a 2-atom Fe cluster on graphene, lowest flat-lying form
functional: r²SCAN+rVV10
shortest Fe-Fe distance in the cluster: 2.39 Å
d$_{min}$ to surface C: 2.25 Å
Q$_{Bader}$ of the cluster: 0.95 e
Hirshfeld net spin population N↑ − N↓ of the cluster: 6.6 μB
E$_{adh}$, frozen free-cluster reference (positive = bound): 1.06 eV

Fe_5 cluster supported on a MoS$_{2}$ monolayer, lowest heaped or upright form
functional: r²SCAN+rVV10
shortest Fe-Fe distance in the cluster: 2.31 Å
d$_{min}$ to surface S: 2.18 Å
Q$_{Bader}$ of the cluster: 1.75 e
Hirshfeld net spin population N↑ − N↓ of the cluster: 13.0 μB
E$_{adh}$, frozen free-cluster reference (positive = bound): 3.74 eV

Fe ad-cluster of 2 atoms on Ru(0001), lowest flat-lying form
functional: r²SCAN+rVV10
remark: its magnetic state differs between methods
shortest Fe-Fe distance in the cluster: 2.71 Å
d$_{min}$ to surface Ru: 2.41 Å
Q$_{Bader}$ of the cluster: 0.69 e
Hirshfeld net spin population N↑ − N↓ of the cluster: 6.8 μB
E$_{adh}$, frozen free-cluster reference (positive = bound): 7.34 eV